First-principles data

[DFT (r2SCAN)] a-In–Ga–Zn–O with cation ratio In:Ga:Zn = 3:1:2, O atom (bonded to 1 In, 1 Ga and 1 Zn; 3.44 Å from the defect) at an O vacancy holding one H (charge -1; as H on metal; the missing O was bonded to 2 In and 2 Zn; nearest metals In at 1.3 Å, In at 1.7 Å, In at 2.8 Å, Zn at 3.8 Å and Ga at 3.8 Å) (remark: such values missed their lab check; a learned potential made the glass; metals trap two of the electrons, and in HSE06 such forms are almost never as stable as charge +1): ¹⁷O quadrupole coupling C_Q (eQV_zz/h) = 5.93 MHz, η (EFG) = 0.77
[DD-PBE0 on HSE06 geometries] indium gallium zinc oxide (P2/m), oxygen self-interstitial adjacent to a tin substitutional on gallium, Ga and Zn ordered in rows, charge 0, spin 1/2, about C1 symmetry, nucleus: Zn with 5 O at 1.94 to 2.14 Å, 2.14 Å from the atom with the most spin, mean of 2 alike (remark: this charge is never the stable one; the sign means little, as η is near 1): quadrupole coupling constant of ⁶⁷Zn = -18.1 MHz
[detailed balance with unit sticking on r²SCAN+rVV10//rev-vdW-DF2] MoI4 on Mo(321) (remark: the same calculation in rev-vdW-DF2 missed its lab check on binding energies; some starts fell apart, so it may be short-lived): log10(k_d/s⁻¹) for desorption at 200 °C = -57.4, log10(k_d/s⁻¹) for desorption at 300 °C = -44.2, log10(k_d/s⁻¹) for desorption at 400 °C = -34.9
[ωB97M-V//r²SCAN+rVV10] amorphous AlF3, reaction AlH2* + F* + SiH4(g) → AlH3* + SiH3F(g) at a top Al atom (originally bonded to 5 F), 1.39 nm² cell (remark: not checked against measurements; a state may be metastable; one site of one small amorphous model): ΔE_uptake of the ligand = 1.16 eV
[r²SCAN+rVV10] noncentrosymmetric orthorhombic Pca2₁ polymorph of Hf0.5Zr0.5O2, (111) film at +2% biaxial strain, one quasi-random Hf16Zr16O64 cell, single domain, axis 1 the long one and 3 along the polarization as counted from fluorite (remark: not checked against measurements): piezoelectric coefficient e33 = -1.49 C/m2, piezoelectric coefficient e31 = -2.49 C/m2, piezoelectric coefficient e32 = -1.86 C/m2, piezoelectric coefficient e15 = -0.41 C/m2, piezoelectric coefficient e24 = 0.69 C/m2
[rev-vdW-DF2] SiHCl3 adsorbed on bare θ-TaN(0001), ending in Ta, coverage 1.12 per nm², intact (remark: the same calculation in r2SCAN+rVV10 missed its lab check; the surface is metastable, as it has a lower form; at best metastable, as a reacted form is lower in r2SCAN+rVV10): E_ads (negative for stable adsorption) = -0.55 eV
[optB88-vdW//rev-vdW-DF2] AlH2Cl* → AlHCl* + H* on the Al-terminated Al3Ta(110) surface (remark: the same calculation in rev-vdW-DF2 missed its lab check; the top lies below the separated reactants or products): intrinsic activation energy of the surface step, from the adsorbed reactant = 0.57 eV, apparent activation barrier, referenced to the gas-phase reactant = -1.50 eV
[r²SCAN+rVV10] Si44N62H26 supercell representing amorphous SiN:H with 20 at% H, reaction Si-H + CH3OH → Si-OCH3 + H2 of one molecule with one Si-H bond, at one 1.47 Å bond picked as typical, with the attacked Si bonded to H at 1.47, N at 1.69, N at 1.70 and N at 1.71 Å, and the leaving H to 1 Si, in the product (remark: the glass is a bond-switching model): d(Si–O) between the attacked atom and the O from the molecule = 1.65 Å